Calculated properties

compound	space group	system	theory	remark	result
GaAs (gallium arsenide)	F4̄3m, cubic	As monovacancy at the (111) extrinsic SF, charge +1, relative to its site in the bulk on the polar fault's lower-energy side	HSE06 on r2SCAN geometries (VASP)	not checked against measurements; uncertain by about 0.005 eV from the potential step across the fault	relative energy of the site with local cubic stacking 1.2 Å from the fault midplane on the cation-face side -0.035 eV; segregation energy E_seg (negative if favourable) in locally hexagonal stacking, 2.0 Å from the fault centre on the anion-face side -0.041 eV
SiC (silicon carbide)	P6₃mc, hexagonal	interstitial sodium at a (0001) stacking fault, (4,1) in Zhdanov notation,, 4H polytype, Zhdanov numbers counted towards the Si face, charge +1, relative to its lowest site in the bulk on the polar fault's lower-energy side	r2SCAN (VASP)	not checked against measurements; uncertain by about 0.005 eV from the potential step across the fault	site energy E_site for a position adjacent to 4 Si and 6 C, offset 4.1 Å from the middle of the fault toward the anion-polar face 1.795 eV; relative energy of the site coordinated by 4 C, 8.5 Å from the fault centre towards the anion-terminated face 1.400 eV; E_site (8.5 Å from the fault midplane toward the cation face, neighbors: 4 Si + 6 C) 1.842 eV; relative energy of the site coordinated by 4 C, 9.1 Å from the fault centre towards the cation-terminated face 1.465 eV; site energy E_site for a position adjacent to 4 Si and 6 C, offset 9.1 Å from the middle of the fault toward the anion-polar face 1.777 eV
Ge (germanium)	Fd3̄m, cubic	C_Ge at the (111) extrinsic stacking fault, charge 0, relative to its site in the bulk	PBEsol on rescaled r2SCAN geometries (VASP)	not checked against measurements	segregation energy in a cubic-stacked layer 1.2 Å from the fault centre -0.003 eV; E_seg (hexagonal stacking, 2.0 Å from the fault midplane) 0.025 eV; segregation energy in a cubic-stacked layer 5.3 Å from the fault centre -0.011 eV
Si	Fd-3m	Ga on Si's site at the coherent twin boundary on (111), charge 0, with its carrier, as in a heavily doped crystal, relative to its site in the bulk	r2SCAN (VASP)	not checked against measurements	E_seg (hexagonal stacking, 1.2 Å from the fault midplane) -0.061 eV; segregation energy in a cubic-stacked layer 2.0 Å from the fault centre -0.041 eV; segregation energy in a cubic-stacked layer 4.3 Å from the fault centre -0.014 eV; segregation energy in a cubic-stacked layer 5.1 Å from the fault centre -0.010 eV; segregation energy in a cubic-stacked layer 7.5 Å from the fault centre -0.001 eV